Simulation summary

Within PBEsol, zinc-blende ZnSe (-1% biaxial strain parallel to (001)) is found to have a ρ$_{calc}$ of 5.418 g cm⁻³, a mean nearest-neighbor separation of 2.431 Å, a shortest Zn–X distance (X in the first shell) of 2.431 Å, a maximum first-shell bond length around zinc of 2.431 Å and a strain perpendicular to the (001) plane of 1.188 %. As measured, unstrained ZnSe (F-43m) has a density of 5.26 g/cm³ (300 K).

In$_{2}$La [P6$_{3}$/mmc] was studied in PBEsol, where its ρ$_{calc}$ equals 7.536 g cm⁻³, its mean nearest-neighbor separation equals 3.054 Å, its unit cell dimension a equals 4.994 Å, its c-axis lattice parameter equals 7.519 Å and its mean distance between the lanthanum site and the 14 closest atoms equals 3.489 Å.

zinc-blende ZnS [F-43m] (+2.4% biaxial strain in the (001) plane) was studied in PBEsol, where its ρ$_{calc}$ equals 4.154 g cm⁻³, its mean nearest-neighbor separation equals 2.332 Å, its shortest S–X distance (X in the first shell) equals 2.332 Å and its maximum first-shell bond length around sulfur equals 2.332 Å. Experiment gives unstrained ZnS (cubic (-43m), F-43m) a density of 4.087 g/cm³ (single crystal).

rock-salt SiC [Fm-3m] was studied in PBEsol, where its ρ$_{calc}$ equals 4.060 g cm⁻³, its mean nearest-neighbor separation equals 2.016 Å, its unit cell dimension a equals 4.033 Å and its shortest distance between silicon and a neighbouring atom equals 2.016 Å. Experimentally, SiC (4-layer polytype, P63mc) has a density of 3.19 g/cm³ (ceramic, sintered, mixed 4H/6H, powder with 0.22 wt% O).

Within PBEsol, magnesium silicide (Mg$_{2}$Si) [Fm$\bar{3}$m] ([110] axis strained uniaxially by -2.25%) is found to have a ρ$_{calc}$ of 2.046 g cm⁻³, a mean nearest-neighbor separation of 2.706 Å, a shortest Mg–X distance (X in the first shell) of 2.706 Å, a maximum first-shell bond length around magnesium of 2.744 Å and an average Poisson strain of 0.437 %. In experiments on unstrained Mg2Si (cubic, Fm-3m), the density is 1.94 g/cm³ (298 K).

SnAg$_{2}$Pd [Fm$\bar{3}$m] was studied in PBEsol, where its ρ$_{calc}$ equals 10.57 g cm⁻³, its mean nearest-neighbor separation equals 2.823 Å, its unit cell dimension a equals 6.519 Å and its mean distance between the palladium site and the 8 closest atoms equals 2.823 Å.

CuRu3 [P4/mmm] was studied in PBEsol, where its ρ$_{calc}$ equals 11.74 g cm⁻³, its mean nearest-neighbor separation equals 2.619 Å, its unit cell dimension a equals 2.662 Å, its c-axis lattice parameter equals 7.322 Å and its mean distance between the ruthenium site and the 12 closest atoms equals 2.640 Å.

Within PBEsol, defect chalcopyrite Al$_{2}$HgTe$_{4}$ is found to have a ρ$_{calc}$ of 5.728 g cm⁻³, a mean nearest-neighbor separation of 2.663 Å, a unit cell dimension a of 6.129 Å, a c-axis lattice parameter of 11.80 Å and a mean distance between the tellurium site and the 3 closest atoms of 2.700 Å. In the lab, it shows a density of 5.81 g/cm³ (defect chalcopyrite, structure assignment uncertain) and a = 6.004, c = 12.11 Å (defect chalcopyrite, 298 K, structure assignment uncertain).